Calculations on BiPdTe (P3m1) with r2SCAN+rVV10 yield a current spin polarization (I_maj − I_min)/(I_maj + I_min) of 0.0 %, a Fermi velocity (RMS average) of 8.40 10⁵ m/s, a minimum plasma frequency over all directions of 4.77 eV, a resistivity × mean free path (ρλ) of 13.4 10⁻¹⁶ Ω m², a resistivity–mean free path product along the most favorable axis of 11.7 10⁻¹⁶ Ω m² and a resistivity × electron MFP, worst axis of 18.9 10⁻¹⁶ Ω m². Calculations on TaPb4Se2 (P-3m1) with r2SCAN+rVV10 yield a D_calc of 10.37 g cm⁻³, a signed distance to the hull of all other phases (positive above) of 28 meV atom⁻¹, a cohesive energy E_c of 4.15 eV per atom and a D(E_F) of 0.52 per eV per atom. Calculations on CsRbCl2 (P4/mmm) with HSE yield a theoretical E_gap of 6.63 eV. With r²SCAN, we obtain for Mg6SbPN2 (P4/mmm) a volume of 15.3 Å³/atom. Calculations on GeSi (P63mc) with DD-r2SCANH with spin-orbit coupling yield an E_g^dir − E_g (DD-r2SCANH) of 0.24 eV. With GGA-PBEsol, we obtain for SrCaPt (F-43m) a formation energy of -0.63 eV per atom. With GGA-PBEsol, we obtain for AcAl2Si2 (I4/mmm) (wavelength: 555, thickness: 10) a minimum plasma energy over polarizations of 5.15 eV, a median-to-maximum ratio of the plasma frequencies along the three principal axes of 0.74, an optical reflectance for 555 nm light of 68 %, a Q_LSP (−ε′/ε″) at 555 nm of 0.41, a lightness in CIE L*a*b* colour space of 86 and an a* of -1. With GW (G0W0@r2SCAN), we obtain for Sr2BiTaO6 (P2_1/c) (start: r²SCAN) a theoretical E_gap of 3.88 eV.